Calculated properties

one zirconium atom incorporated on the cobalt sublattice of CoSi at 0.1 Å below the Co/Si-terminated (100) face by BEEF-vdW on rescaled rev-vdW-DF2 geometries (remark: the same calculation in rev-vdW-DF2 missed its lab check on pure metals) -> segregation energy relative to the equivalent site 4.3 Å below the surface (negative if this site is favored) -2.65 eV